DFT results

## YAgAl (P-6m2), (11-20) surface, 4.6 Å film
HSE06 results
theoretical band gap: 0.0 eV

## Y₄BiTe₂S (Imma)
PBEsol results
theoretical band gap: 0.0 eV

## Mg₄Zn₃(10-11) surface (P6₃/m), 7.7 Å thick
HSE06 results
theoretical band gap: 0.0 eV

## TiNb₄ (C2/m)
OFR2 results
theoretical band gap: 0.0 eV

## TiMo (Pm-3m)
AM05 results
theoretical band gap: 0.0 eV

## Mn₂AlO₆, (10-10)-cut slab, film thickness ~8 Å, plane indexed on the ordered lattice, Zn replacing the outermost Mn atoms
EV93 results
theoretical band gap: 0.0 eV

## PtPdZn₄(100) surface (C2/m), 8.1 Å thick
HISS results
theoretical band gap: 0.0 eV

## Zr₂Nb₂CN₃ (R3m)
r²SCAN results
theoretical band gap: 0.0 eV